r²SCAN+rVV10 run on α-cristobalite SiO2(101) with 4.9 single silanols per nm², etch step (*NH)2(*O)SiF + HF(g) + H2O(g) → (*NH)(*O)SiF2···*NH2 + H2O(g) (HF adding across the Si-N back bond, with H2O as the proton's relay; NH in place of two of the site's O neighbours), 1.63 nm² cell finished: Si-F distance at the transition state (a bond that the reaction forms) = 1.95 Å, O-H distance at the transition state (a bond that the reaction forms) = 1.09 Å, N-H distance at the transition state (a bond that the reaction forms) = 1.62 Å, F-H distance at the transition state (a bond that the reaction breaks) = 1.29 Å, O-H distance at the transition state (a bond that the reaction breaks) = 1.05 Å, lower bound on the transition state's imaginary frequency = 293 cm-1
r²SCAN+rVV10 run on Si(100)-(2×1) slab fully H-capped at the dimers, one H per dimer atom, etch step (*Ge)2(*GeH)SiF + HF(g) → (*Ge)(*GeH)SiF2 + *GeH (HF breaking the Si-Ge back bond; Ge in place of three of the site's Si neighbours), cell area 1.18 nm² finished: Si-F distance at the transition state (a bond that the reaction forms) = 1.93 Å, Ge-H distance at the transition state (a bond that the reaction forms) = 1.92 Å, F-H distance at the transition state (a bond that the reaction breaks) = 1.07 Å, Si-Ge distance at the transition state (a bond that the reaction breaks) = 2.80 Å, lower bound on the transition state's imaginary frequency = 466 cm-1